Mg₄AuZn₃(101̄0) (No. 166), t_film = 5.3 Å by HSE03 (remark: doubtful: it includes the strain energy of another functional's geometry) -> γ_surf 0.74 J/m^2
Cs2ThI6 (P-3m1), (0001) surface, 6.8 Å film by MACE-MPA-0 (machine-learned potential) -> γ_surf 0.02 J/m^2
Sc₄TiAs₅(1 1 0) (No. 87), t_film = 11.9 Å by PBEsol -> work function φ 3.88 eV
SnTeS (No. 105) by r2SCAN+D3(BJ) -> mass per unit volume 4.975 g/cm^3, mean nearest-neighbour (NN) spacing 2.562 Å, average distance from S to its 2 nearest neighbors 2.482 Å, average distance from Te to its 2 nearest neighbors 2.723 Å